1. trigonal Co$_2$CuAl$_3$ (space group P3m1): EAM (force field) (remark: without LO-TO splitting) top zone-centre optical mode 304 cm-1
2. monoclinic C$_8$H$_{20}$AsLiO$_4$ (space group C2/c), under 3 GPa: r2SCAN+D3(BJ) magnetic moment per atom 0.06 Bohr magnetons per atom